PBEsol predicts that Ga2InN3 [P3m1, trigonal] (-1.2% uniaxial deformation along [1-100]) has an average strain perpendicular to the loading direction of 0.327 %. PBEsol gives Cs2F2H2Mg [I4/mmm, tetragonal] (+3% uniaxial deformation along [001]) an average strain perpendicular to the loading direction of -0.340 %. PBE predicts that CCdSeZr [P3m1, trigonal] (+2% uniaxial deformation along [0001]) has an average strain perpendicular to the loading direction of -0.239 %. PBE gives Al2CaGe2 [P-3m1, trigonal] (+0.8% uniaxial deformation along [0001]) an average strain perpendicular to the loading direction of -0.139 %. PBEsol gives LiNO3 [R-3c, rhombohedral] (+1% uniaxial deformation along [11-20]) an average strain perpendicular to the loading direction of -0.218 %. PBE+D3(BJ) predicts that WMoS3Se [P3m1] (-3% uniaxial strain along [0001]) has an average strain perpendicular to the loading direction of 0.164 %. r2SCAN predicts that HfO4W [P2_1, monoclinic] (+3.6% uniaxial deformation along [100]) has an average strain perpendicular to the loading direction of -1.010 %. PBEsol gives CGa2S [R3m, rhombohedral] (+1% uniaxial deformation along [0001]) an average strain perpendicular to the loading direction of -0.130 %.